surface reaction PtI2* → PtI* + I* on the Si-terminated PtSi(011) surface (axes b < a < c) by rev-vdW-DF2 → Pt-I distance in the transition state (breaking bond) 3.44 Å, magnitude of the transition state's imaginary frequency (rigid slab) 27 cm-1, net Bader charge on the adsorbate in the transition state -1.08 e, zero-point correction to the forward barrier -0.01 eV